When thermal ALD of TiSi2 from TiI4 first, then Si2Cl6, then H2, on an Si-terminated C49-TiSi2(021) surface with a < c < b (doses: 10 Pa for 2 s then 100 Pa for 10 s then 100 Pa for 10 s, with 5 s purges) is calculated with a mean-field microkinetic model on r²SCAN+rVV10//rev-vdW-DF2 (worse than guessing on published processes) (remark: this model missed its lab check; no growth of TiSi2; that may be false, as this functional puts deposition too far uphill; not yet steady), the net Si GPC at 300 °C is -0.022 atoms/nm² and the net Ti GPC at 300 °C is -0.011 atoms/nm². When thermal-mode ALD of Ti5Si3, step 1 TiI4, step 2 SiH3N(CH3)2, on the Ti5Si3(0001) growth surface with both Si and Ti in the terminating layer (doses: 10 Pa for 2 s then 100 Pa for 10 s, with 5 s purges) is calculated with a mean-field microkinetic model on rev-vdW-DF2 (worse than guessing on published processes) (remark: this model missed its lab check; no growth of Ti5Si3, with solid SiC favoured; that may be false, as this functional puts deposition too far uphill), the net Si GPC at 300 °C is 0.00 atoms/nm², the net Ti GPC at 300 °C is 0.00 atoms/nm², the net Si GPC at 400 °C is 0.00 atoms/nm² and the net Ti GPC at 400 °C is 0.00 atoms/nm². We ran a mean-field microkinetic model on RPBE//rev-vdW-DF2 (worse than guessing on published processes) on thermal ALD of WSi2 on Si-terminated tetragonal WSi2(112) using W(C6H6)2 and then SiH2I2 (doses: 10 Pa for 2 s then 100 Pa for 10 s, with 5 s purges) (remark: this model missed its lab check; the model has no sink for the precursor's carbon, so any that stays limits growth; some by-products' volatility is assumed; saturation is unsure, as dense layers rebuild the surface; no growth of WSi2, with solid SiC favoured; that may be false, as this functional puts deposition too far uphill) and found that its net Si GPC at 400 °C is 0.0079 atoms/nm² and its net W GPC at 400 °C is 0.00 atoms/nm². When thermal ALD of TaSi2 on Si-terminated TaSi2(10-12) using TaCl5, SiCl4 and H2 in sequence (doses: 10 Pa for 2 s then 100 Pa for 10 s then 100 Pa for 10 s, with 5 s purges) is calculated with a mean-field microkinetic model on r²SCAN+rVV10//rev-vdW-DF2 (worse than guessing on published processes) (remark: this model missed its lab check; some by-products' volatility is assumed; no growth of TaSi2; that may be false, as this functional puts deposition too far uphill), the net Si GPC at 300 °C is -0.096 atoms/nm² and the net Ta GPC at 300 °C is -0.048 atoms/nm². When thermal-mode ALD of CoSi, step 1 Co2(CO)8, step 2 SiCl4, step 3 H2, on the CoSi(100) growth surface with both Co and Si in the terminating layer (doses: 10 Pa for 2 s then 100 Pa for 10 s then 100 Pa for 10 s, with 5 s purges) is calculated with a mean-field microkinetic model on r²SCAN+rVV10//rev-vdW-DF2 (worse than guessing on published processes) (remark: this model missed its lab check; growth from the precursor alone may be false; the model has no sink for the precursor's carbon, so any that stays limits growth; the slab's lower magnetic state isn't used; unlimited, CVD-like growth from an endless supply of gas, off the film's composition, with solid C favoured), the net Si GPC at 200 °C is 0.21 atoms/nm². We ran a mean-field microkinetic model on r²SCAN+rVV10//rev-vdW-DF2 (worse than guessing on published processes) on thermal ALD of ZrSi2 on Si-terminated ZrSi2(021) (axes c < a < b) from Zr(CH3)2Cp2, then Si2H6 (doses: 10 Pa for 2 s then 100 Pa for 10 s, with 5 s purges) (remark: this model missed its lab check; the model has no sink for the precursor's carbon, so any that stays limits growth; no growth of ZrSi2, with solid SiC favoured; that may be false, as this functional puts deposition too far uphill) and found that its net Si GPC at 100 °C is 0.00 atoms/nm², its net Zr GPC at 100 °C is 0.00 atoms/nm², its net Si GPC at 200 °C is 0.00 atoms/nm², its net Zr GPC at 200 °C is 0.00 atoms/nm², its net Si GPC at 300 °C is 0.00 atoms/nm² and its net Zr GPC at 300 °C is 0.00 atoms/nm².